{"compound": "hexagonal Ni3ZrSi2", "space_group": "P6/mmm, hexagonal", "method": "DFT-HSE06", "electronic density of states near the Fermi level (within about 0.2 eV) [states/eV per atom]": 0.225, "electron spin polarization in an energy window around E_F [%]": 8.22, "maximum local spin moment [μB]": 0.468}
{"compound": "cubic Sc6Zn2O", "space_group": "Fm-3m, cubic", "system": "on the lattice of Mg2Sc6O", "method": "DFT-HSE06", "electronic density of states near the Fermi level (within about 0.2 eV) [states/eV per atom]": 0.802}
{"compound": "tetragonal Zn4CoMn", "space_group": "P4/mmm, tetragonal", "system": "-2% uniaxial strain along [100]", "method": "DFT-PBEsol", "electronic density of states near the Fermi level (within about 0.2 eV) [states/eV per atom]": 0.585, "electron spin polarization in an energy window around E_F [%]": -34.25, "maximum local spin moment [μB]": 2.636, "E_strained − E_unstrained [meV per atom]": 1.425, "uniaxial stress (tension positive) [GPa]": -1.726}
{"compound": "Ga4NAs3", "space_group": "Pmm2", "system": "on the lattice of Ga4NP3", "method": "DFT-PBEsol", "electronic density of states near the Fermi level (within about 0.2 eV) [states/eV per atom]": 0.042}
{"compound": "trigonal Al3N2Sb", "space_group": "P3m1, trigonal", "method": "DFT (LDA)", "electronic density of states near the Fermi level (within about 0.2 eV) [states/eV per atom]": 0.203}
{"compound": "Nb6Cr", "space_group": "C2/m", "method": "r2SCAN+rVV10", "electronic density of states near the Fermi level (within about 0.2 eV) [states/eV per atom]": 1.202}
{"compound": "trigonal Sn2AgIn2", "space_group": "P-3m1, trigonal", "method": "SOGGA", "electronic density of states near the Fermi level (within about 0.2 eV) [states/eV per atom]": 0.389}
{"compound": "orthorhombic Ag3Ni5", "space_group": "Cmmm, orthorhombic", "method": "AM05", "electronic density of states near the Fermi level (within about 0.2 eV) [states/eV per atom]": 1.418, "electron spin polarization in an energy window around E_F [%]": -68.53, "maximum local spin moment [μB]": 0.503}
{"compound": "Heusler Co2TiSi", "method": "WC", "electronic density of states near the Fermi level (within about 0.2 eV) [states/eV per atom]": 0.382, "avg. Fermi velocity v_F [10⁵ m/s]": 2.689, "electron spin polarization in an energy window around E_F [%]": 39.00, "maximum local spin moment [μB]": 1.001}
{"compound": "Mo4Rh3Pt", "space_group": "Cmm2", "method": "optB86b-vdW", "electronic density of states near the Fermi level (within about 0.2 eV) [states/eV per atom]": 0.642}
{"compound": "cubic InCuGe", "space_group": "F-43m, cubic", "system": "on the lattice of LiInGe", "method": "DFT (LDA)", "electronic density of states near the Fermi level (within about 0.2 eV) [states/eV per atom]": 0.275, "avg. Fermi velocity v_F [10⁵ m/s]": 9.101}
{"compound": "tetragonal Y2S", "space_group": "P4/nmm, tetragonal", "system": "on the lattice of Sc2S", "method": "DFT (LDA)", "electronic density of states near the Fermi level (within about 0.2 eV) [states/eV per atom]": 0.855}
{"compound": "tetragonal AgRh2Y3", "space_group": "P4/mmm, tetragonal", "method": "vdW-DF2", "electronic density of states near the Fermi level (within about 0.2 eV) [states/eV per atom]": 0.675}
{"compound": "tetragonal In3HfZr2", "space_group": "P4/mmm, tetragonal", "method": "vdW-DF3-opt1", "electronic density of states near the Fermi level (within about 0.2 eV) [states/eV per atom]": 0.643}
{"compound": "cubic Ir2Si", "space_group": "Fm-3m, cubic", "method": "TM", "electronic density of states near the Fermi level (within about 0.2 eV) [states/eV per atom]": 0.814, "avg. Fermi velocity v_F [10⁵ m/s]": 6.548}
{"compound": "rhombohedral GaW2C", "space_group": "R3m, rhombohedral", "method": "OFR2", "electronic density of states near the Fermi level (within about 0.2 eV) [states/eV per atom]": 0.548, "avg. Fermi velocity v_F [10⁵ m/s]": 3.973}
{"compound": "orthorhombic tantalum disilicide", "space_group": "Fddd, orthorhombic", "system": "+6.75% shear strain between [100] and [001]", "method": "WC", "electronic density of states near the Fermi level (within about 0.2 eV) [states/eV per atom]": 0.296}
{"compound": "tetragonal Ni2CuMgC", "space_group": "P4/mmm, tetragonal", "method": "MVS", "electronic density of states near the Fermi level (within about 0.2 eV) [states/eV per atom]": 0.502}
{"compound": "orthorhombic ordered Ti0.75Hf0.25", "space_group": "Amm2, orthorhombic", "system": "on the lattice of Ti3Nb", "method": "WC", "electronic density of states near the Fermi level (within about 0.2 eV) [states/eV per atom]": 1.245, "avg. Fermi velocity v_F [10⁵ m/s]": 2.481}
{"compound": "MgSc2Pd3", "space_group": "P4/mmm", "method": "DFT (LDA)", "electronic density of states near the Fermi level (within about 0.2 eV) [states/eV per atom]": 0.522}
{"compound": "trigonal AlGa2Ni2", "space_group": "P-3m1, trigonal", "method": "DFT-PBEsol", "electronic density of states near the Fermi level (within about 0.2 eV) [states/eV per atom]": 0.267}
{"compound": "Cs2KPdCl5F", "space_group": "Cm", "method": "r2SCAN+SOC", "remark": "doubtful: the average over energy may be far from the value at the Fermi level itself, and can even change the other way", "electronic density of states near the Fermi level (within about 0.2 eV) [states/eV per atom]": 0.513}
{"compound": "tetragonal GaAl4Ni", "space_group": "P4/mmm, tetragonal", "system": "on the lattice of NiAl4Si", "method": "LAK", "electronic density of states near the Fermi level (within about 0.2 eV) [states/eV per atom]": 0.223}
{"compound": "PdPt3Ag", "space_group": "C2/c", "method": "DFT-PBEsol", "electronic density of states near the Fermi level (within about 0.2 eV) [states/eV per atom]": 1.462, "Hill shear modulus [GPa]": 56.85, "aggregate Young's modulus Y (VRH) [GPa]": 157.7, "ν (Hill average)": 0.387, "polycrystalline longitudinal sound velocity [km/s]": 4.195, "transverse wave speed c_T in a polycrystalline solid [km/s]": 1.801}